Q: What does r²SCAN shifted to the HSE06 gap give for CsH₃P₂O₆ [P-1, #2]?
A: The RI at 589 nm (25° from the c axis) is 1.56, the n (λ = 589 nm, E at 56° to b) is 1.59 and the principal refractive index at 589 nm (32° from a) is 1.59.

Task: estimate the r²SCAN+rVV10 result for Tl3Sr2USe6 [C2/m].
Answer: E_form -1.4 eV/atom

Q: What does r²SCAN+rVV10 give for Sr₂AuP [Fm-3m, #225]?
A: The 11 component of the elastic stiffness tensor in Voigt notation is 114 GPa, the 12 component of the elastic stiffness tensor in Voigt notation is 20.4 GPa and the 44 component of the elastic stiffness tensor in Voigt notation is 23.5 GPa.

Q: What does r2SCAN give for Y4PdO7 [P-1]?
A: The E_form is -3.3 eV/atom.